First-principles data

Task: estimate the r2SCAN result for monoclinic CsHF (space group C2/m) (remark: doubtful: two programs disagree under PBEsol).
Answer: minimum distance from H to its nearest neighbors 0.753 Å and d<sub>max</sub> from H to its first coordination shell 0.753 Å